Q: What does r²SCAN on a learned potential's paths give for Sn migration by the interstitial mechanism in Ba2Sn (Fm-3m) (path: the easiest)?
A: The migration barrier is 0.75 eV.

Q: What does DFT (r2SCAN) give for BaNd2PtO5(101) (No. 127) (Nd termination above 2 O) (remark: 4f levels left out)?
A: The E_CBM − ESS (lowest unoccupied surface state) is 1.54 eV and the direction-averaged surface stress (tensile positive) is 1.3 N/m.

Q: What does DD-RSH-CAM give for Cl at the S position in Ca2P2S6 (No. 14) (reduced coordinates (0.08, 0.19, 0.93), position 4e)?
A: The (+/-) charge transition level above the VBM is 2.51 eV and the (+/-) charge transition level below the CBM is 2.42 eV.

Task: estimate the r²SCAN+rVV10 result for CaHPO4·2H2O (No. 9).
Answer: electron affinity (EA) of a single layer 0.88 eV, layer thickness d (between outermost atomic centres) 7.25 Å, interlayer spacing in the crystal 7.53 Å and min. interlayer contact length 1.73 Å